DFT results

When wet-chemical Si-H bond oxidation by aqueous H2O2 in a Si(GeH3)3-H cluster representing SiGe (with 3 extra water molecules treated explicitly, 1 mol L⁻¹ etchant, oxidation via a multistep mechanism) is calculated with r2SCAN-D4/SMD//B3LYP-D4 (remark: this method missed its lab check; in ωB97M-V/SMD it lies below a neighboring minimum, so is no barrier from that side), the ΔG(separated reactants → TS1) for Si-O formation with 2 H transfers at 25 °C is 83.2 kJ mol⁻¹.
When Ge–Ge bond scission in Ge(SiH3)2(OH)-GeH3 (SiGe cluster model) by aqueous F⁻ (1 M etchant, +3 explicit H2O, direct reaction, no adduct formed) is calculated with PBE0-D3(BJ)/SMD//B3LYP-D4 (remark: this method missed its lab check; no saddle was found, so a constrained structure stands in for it), the Gibbs energy at 25 °C of transition state 1 (Ge–F formation with Ge–Ge scission) with respect to the infinitely separated reactants is 127.8 kJ mol⁻¹.
When the reaction in water in which HO2⁻ retains its O–O bond while cleaving the Ge–Si bond of a GeH2(SiH3)-SiH3 cluster used to model SiGe (1 M etchant, +3 explicit H2O, direct reaction, no adduct formed) is calculated with PBE0-D3(BJ)/SMD//B3LYP-D4 (remark: this method missed its lab check; no saddle was found, so a constrained structure stands in for it), the ΔG(TS1) vs. separated reactants (Ge-O forms, Ge-Si breaks, 25 °C) is 125.4 kJ mol⁻¹.
We ran ωB97M-V/C-PCM//B3LYP-D4 on the H3PO4-assisted hydrolysis of the Si–Si bond in the silicon cluster model Si(OH)3-SiH3 in aqueous solution (plus 3 explicit H2O, etchant conc. 1 M, proceeding associatively) (remark: this method missed its lab check; in ωB97M-V/SMD it lies below a neighboring minimum, so is no barrier from that side) and found that its free energy of the Si–O bond-forming transition state TS1 relative to the isolated reactants at 25 °C is 67.8 kJ mol⁻¹.
When the oxidation of the Ge-Ge bond in the SiGe cluster model Ge(GeH3)(SiH3)(OH)-GeH3 by aqueous H2O2 (with 3 extra water molecules treated explicitly, 1 mol L⁻¹ etchant, oxidation via a multistep mechanism) is calculated with r2SCAN-D4/SMD//B3LYP-D4 (remark: this method missed its lab check; in ωB97M-V/SMD it lies below a neighboring minimum, so is no barrier from that side), the ΔG(separated reactants → TS1) for Ge-O formation with 3 H transfers at 25 °C is 89.9 kJ mol⁻¹.
When the aqueous cleavage of the Sn-O bond of Sn(CH3)(OH)2-OSn(OH)2CH3 (a cluster model of a tin-oxo resist) by H2PO4⁻ (explicit solvation by 3 further H2O, 1 mol dm⁻³ etchant, mechanism in which the metal first coordinates the new ligand) is calculated with PBE0-D3(BJ)/SMD//B3LYP-D4 (remark: this method missed its lab check; the vibrations don't confirm a saddle; includes the metal's uptake of water; the metal may hold too few waters; forms with a further bridge, which can be much lower, were left out), the free energy of the Sn–O bond-forming transition state TS1 relative to the isolated reactants at 25 °C is -4.6 kJ mol⁻¹.
When aqueous-phase oxidation by peroxyacetic acid of the Si-Si bond in silicon modeled as a SiH2(OH)-SiH2F cluster (with 3 extra water molecules treated explicitly, 1 mol L⁻¹ etchant, oxidation via a multistep mechanism) is calculated with r2SCAN-D4/SMD//B3LYP-D4 (remark: this method missed its lab check; in ωB97M-V/SMD it lies below a neighboring minimum, so is no barrier from that side), the ΔG‡(TS1) vs. separated reactants (Si–O formation + H transfer, 25 °C) is 15.0 kJ mol⁻¹.
We ran PBE0-D3(BJ)/SMD//B3LYP-D4 on the cleavage of the Si–Br bond in the Si(SiH3)3–Br cluster model of halogen-etched silicon by HF2⁻ in aqueous solution (plus 3 explicit H2O, etchant conc. 1 M, proceeding associatively) (remark: this method missed its lab check; no saddle was found, so a constrained structure stands in for it) and found that its free energy of the Si–F bond-forming transition state TS1 relative to the isolated reactants at 25 °C is 33.6 kJ mol⁻¹ and its Gibbs free energy of TS2 (Si–Br bond cleavage) relative to the separated reactants at 25 °C is 42.7 kJ mol⁻¹.
We ran ωB97M-V/C-PCM//B3LYP-D4 on neutral aqueous hydrolysis of Si(OH)3–OSi(OH)3 (a cluster mimicking SiO2) at the Si–O bond (4 additional explicit water molecules, pure water, associative mechanism) (remark: this method missed its lab check; in ωB97M-V/SMD it lies below a neighboring minimum, so is no barrier from that side) and found that its ΔG(separated reactants → TS1) for Si-O formation with 2 H transfers at 25 °C is 85.4 kJ mol⁻¹ and its G(TS2) − G(separated reactants) for Si–O bond breaking with H transfer at 25 °C is 76.1 kJ mol⁻¹.
We ran ωB97M-V/SMD//B3LYP-D4 on the aqueous oxidation of the Si-As bond of SiH2(OH)-AsH2 (a cluster model of arsenic-doped silicon) by H2O2 (3 further explicit waters, etchant at 1 mol/L, multistep oxidation) (remark: this method missed its lab check; in ωB97M-V/SMD it lies below a neighboring minimum, so is no barrier from that side) and found that its ΔG‡(TS1) vs. separated reactants (Si–O formation + H transfer, 25 °C) is 67.7 kJ mol⁻¹.
We ran r2SCAN-D4/SMD//B3LYP-D4 on hydrolytic Si–Br bond cleavage by aqueous acid (H3O⁺) in the SiH(SiH3)2–Br cluster model of halogen-etched Si (plus 3 explicit H2O, etchant conc. 1 M, proceeding associatively) (remark: this method missed its lab check; no saddle was found, so a constrained structure stands in for it; probably too high, as the hydronium must stay beside the bond) and found that its free energy of the Si–O bond-forming transition state TS1 relative to the isolated reactants at 25 °C is 55.9 kJ mol⁻¹.
We ran r2SCAN-D4/SMD//B3LYP-D4 on the aqueous cleavage of the Si-Si bond of SiH(SiH3)F-SiH3 (a cluster model of silicon) by OH⁻ (3 further explicit waters, etchant at 1 mol/L, associative path) (remark: this method missed its lab check; in ωB97M-V/SMD it lies below a neighboring minimum, so is no barrier from that side) and found that its ΔG(separated reactants → TS1) for Si-O formation with 2 H transfers at 25 °C is 26.3 kJ mol⁻¹ and its free energy of the H-transfer transition state TS3 relative to the isolated reactants at 25 °C is -11.9 kJ mol⁻¹.
When the aqueous cleavage of the P-O bond of PO(OH)2-OSi(OH)3 (a cluster model of phosphosilicate glass) by acid hydrolysis with H3O⁺ (3 further explicit waters, etchant at 1 mol/L, associative path) is calculated with ωB97M-V/C-PCM//B3LYP-D4 (remark: this method missed its lab check; in ωB97M-V/SMD it lies below a neighboring minimum, so is no barrier from that side; probably too high, as the hydronium must stay beside the bond), the ΔG‡(TS1) vs. separated reactants (P–O formation + H transfer, 25 °C) is 106.8 kJ mol⁻¹.
When the reaction of the OH⁻ ion with Ge(GeH3)2(SiH3)-H (a cluster model of SiGe) in water that breaks the Ge-H bond (1 M etchant, +3 explicit H2O, direct reaction, no adduct formed) is calculated with r2SCAN-D4/SMD//B3LYP-D4 (remark: this method missed its lab check; no saddle was found, so a constrained structure stands in for it), the ΔG(TS1) vs. separated reactants (Ge-O forms, Ge-H breaks, 25 °C) is 123.1 kJ mol⁻¹.
We ran r2SCAN-D4/SMD//B3LYP-D4 on the aqueous Si-Si bond oxidation reaction Si(SiH3)2(OH)-SiH3 + H2O2 (cluster model of silicon) (with 2 extra water molecules treated explicitly, 1 mol L⁻¹ etchant, oxidation via a multistep mechanism) (remark: this method missed its lab check; in ωB97M-V/SMD it lies below a neighboring minimum, so is no barrier from that side) and found that its ΔG(separated reactants → TS1) for Si-O formation with 2 H transfers at 25 °C is 69.7 kJ mol⁻¹.
We ran ωB97M-V/C-PCM//B3LYP-D4 on Ga–P bond cleavage in Ga(OH)2(H2O)-PH2 (a cluster model of GaP) by HCl in aqueous solution (3 additional explicit water molecules, 1 M preassociated etchant, incoming ligand binds to the metal first) (remark: this method missed its lab check; the vibrations don't confirm a saddle; includes the metal's uptake of water; the metal may hold too few waters) and found that its free energy of the Ga–Cl bond-forming transition state TS1 relative to the isolated reactants at 25 °C is -28.6 kJ mol⁻¹.
We ran LC-ωPBE-D3(BJ)/SMD//B3LYP-D4 on the aqueous oxidation of the Si-Si bond of SiF-Si at a corner of a ten-atom cage cut from silicon and capped with H, as on a (111) face (a cluster model of silicon) by peracetic acid (with 3 extra water molecules treated explicitly, 1 mol L⁻¹ etchant, oxidation via a multistep mechanism) (remark: this method missed its lab check; in ωB97M-V/SMD it lies below a neighboring minimum, so is no barrier from that side) and found that its ΔG‡(TS1) vs. separated reactants (Si–O formation + H transfer, 25 °C) is 73.4 kJ mol⁻¹.
We ran r2SCAN-D4/SMD//B3LYP-D4 on the aqueous cleavage of the Ge-Si bond of GeH2(SiH3)-SiH3 (a cluster model of SiGe) by OH⁻ (3 further explicit waters, etchant at 1 mol/L, direct path with no adduct) (remark: this method missed its lab check; no saddle was found, so a constrained structure stands in for it) and found that its G(TS1) − G(separated reactants) at 25 °C (forming Ge–O and breaking Ge–Si with H transfer) is 127.5 kJ mol⁻¹.
When the reaction Si(SiH3)2F-SiH3 + F⁻ (Si-Si cleavage, aqueous, Si cluster model) (plus 3 explicit H2O, etchant conc. 1 M, proceeding associatively) is calculated with ωB97M-V/SMD//B3LYP-D4 (remark: this method missed its lab check; no saddle was found, so a constrained structure stands in for it), the free energy of the Si–F bond-forming transition state TS1 relative to the isolated reactants at 25 °C is 32.1 kJ mol⁻¹ and the ΔG_TS2 (Si-Si breaking, T = 25 °C, relative to the free reactants) is 62.6 kJ mol⁻¹.
When the aqueous cleavage of the Si-N bond of Si(OH)2-NH in the ring Si(OH)2NH(SiH2NH) (a cluster model of silicon nitride) by HF with H3O⁺ (3 further explicit waters, etchant at 1 mol/L, its parts already together, associative path) is calculated with ωB97M-V/SMD//B3LYP-D4 (remark: this method missed its lab check; in ωB97M-V/SMD it lies below a neighboring minimum, so is no barrier from that side), the ΔG(separated reactants → TS1) for Si-F formation with 2 H transfers at 25 °C is -11.6 kJ mol⁻¹.
We ran ωB97M-V/SMD//B3LYP-D4 on the breaking of the Si–H bond in SiHF2-H by aqueous OH⁻ (plus 3 explicit H2O, etchant conc. 1 M, proceeding associatively) (remark: this method missed its lab check; no saddle was found, so a constrained structure stands in for it) and found that its ΔG‡(TS1) vs. separated reactants (Si–O formation + H transfer, 25 °C) is 32.0 kJ mol⁻¹ and its free energy of the third transition state (Si–O bond forming, hydrogen transfer) with respect to the isolated reactants at 25 °C is 11.8 kJ mol⁻¹.
When OH⁻-induced splitting of SiF3-OSi(OSiH3)3 (SiO2 model cluster) at its Si–O bond under aqueous conditions (plus 3 explicit H2O, etchant conc. 1 M, proceeding associatively) is calculated with r2SCAN-D4/SMD//B3LYP-D4 (remark: this method missed its lab check; no saddle was found, so a constrained structure stands in for it), the ΔG‡(TS1) vs. separated reactants (Si–O formation + H transfer, 25 °C) is 31.5 kJ mol⁻¹.
When the aqueous oxidation of the Si-Si bond of SiH(SiH3)2-SiH3 (a cluster model of silicon) by H2O2 with F⁻ (3 further explicit waters, etchant at 1 mol/L, its parts already together, multistep oxidation) is calculated with ωB97M-V/C-PCM//B3LYP-D4 (remark: this method missed its lab check; in ωB97M-V/SMD it lies below a neighboring minimum, so is no barrier from that side), the ΔG(separated reactants → TS1) for Si-O formation with 2 H transfers at 25 °C is 71.3 kJ mol⁻¹.
When the aqueous Si-Si bond oxidation reaction SiH(SiH3)F-SiH3 + H2O2 (cluster model of silicon) (with 3 extra water molecules treated explicitly, 1 mol L⁻¹ etchant, oxidation via a multistep mechanism) is calculated with DLPNO-CCSD(T)/CBS//B3LYP-D4 plus ωB97M-V/SMD solvation (remark: this method missed its lab check; in ωB97M-V/SMD it lies below a neighboring minimum, so is no barrier from that side), the ΔG‡(TS1) vs. separated reactants (Si–O formation + H transfer, 25 °C) is 54.0 kJ mol⁻¹.
When Si-Si bond cleavage in SiH2F-SiH3 (a cluster model of silicon) by HF2⁻ in aqueous solution (plus 3 explicit H2O, etchant conc. 1 M, proceeding associatively) is calculated with LC-ωPBE-D3(BJ)/SMD//B3LYP-D4 (remark: this method missed its lab check; no saddle was found, so a constrained structure stands in for it), the free energy of the Si–F bond-forming transition state TS1 relative to the isolated reactants at 25 °C is 31.3 kJ mol⁻¹.
We ran ωB97M-V/SMD//B3LYP-D4 on OH⁻-induced splitting of GeH(SiH3)2-SiH3 (SiGe model cluster) at its Ge–Si bond under aqueous conditions (1 M etchant, +3 explicit H2O, direct reaction, no adduct formed) (remark: this method missed its lab check; no saddle was found, so a constrained structure stands in for it) and found that its ΔG(TS1) vs. separated reactants (Ge-O forms, Ge-Si breaks, 25 °C) is 121.9 kJ mol⁻¹.
When the aqueous cleavage of the In-Sb bond of InCl2(H2O)-SbH2 (a cluster model of InSb) by OH⁻ (3 further explicit waters, etchant at 1 mol/L, hydrolysis) is calculated with PBE0-D3(BJ)/SMD//B3LYP-D4 (remark: this method missed its lab check; no saddle was found, so a constrained structure stands in for it; includes the metal's uptake of water; the metal may hold too few waters), the Gibbs energy of the first transition state relative to the separated reactants (In-Sb breaks, 25 °C) is 86.8 kJ/mol.
We ran ωB97M-V/SMD//B3LYP-D4 on Si–H bond cleavage by H2O in the Si(GeH3)2F–H cluster model of SiGe in aqueous solution (3 additional explicit water molecules, pure water, associative mechanism) (remark: this method missed its lab check; in ωB97M-V/SMD it lies below a neighboring minimum, so is no barrier from that side) and found that its ΔG(separated reactants → TS1) for Si-O formation with 2 H transfers at 25 °C is 63.8 kJ mol⁻¹.
We ran PBE0-D3(BJ)/SMD//B3LYP-D4 on the aqueous cleavage of the Si-Cl bond of SiH3-Cl by acid hydrolysis with H3O⁺ (3 further explicit waters, etchant at 1 mol/L, associative path) (remark: this method missed its lab check; no saddle was found, so a constrained structure stands in for it; probably too high, as the hydronium must stay beside the bond) and found that its free energy of the Si–O bond-forming transition state TS1 relative to the isolated reactants at 25 °C is 51.9 kJ mol⁻¹.
We ran LC-ωPBE-D3(BJ)/SMD//B3LYP-D4 on Ge–Ge bond scission by NH2O⁻ in water for the germanium model cluster GeH2(GeH3)–GeH3 (1 M etchant, +3 explicit H2O, direct reaction, no adduct formed) (remark: this method missed its lab check; no saddle was found, so a constrained structure stands in for it) and found that its Gibbs energy at 25 °C of transition state 1 (Ge–O formation with Ge–Ge scission) with respect to the infinitely separated reactants is 94.6 kJ mol⁻¹.
We ran ωB97M-V/SMD//B3LYP-D4 on the aqueous oxidation of the Ge-Ge bond of GeF3-GeH3 (a cluster model of germanium) by HO2⁻ (3 further explicit waters, etchant at 1 mol/L, multistep oxidation) (remark: this method missed its lab check; no saddle was found, so a constrained structure stands in for it; in ωB97M-V/SMD it lies below a neighboring minimum, so is no barrier from that side) and found that its free energy of the Ge–O bond-forming transition state TS1 relative to the isolated reactants at 25 °C is 18.0 kJ mol⁻¹.
We ran ωB97M-V/SMD//B3LYP-D4 on the aqueous cleavage of the Si-O bond of SiF3-OSi(OH)3 (a cluster model of SiO2) by H2PO4⁻ (3 further explicit waters, etchant at 1 mol/L, associative path) (remark: this method missed its lab check; no saddle was found, so a constrained structure stands in for it) and found that its free energy of the Si–O bond-forming transition state TS1 relative to the isolated reactants at 25 °C is 1.3 kJ mol⁻¹.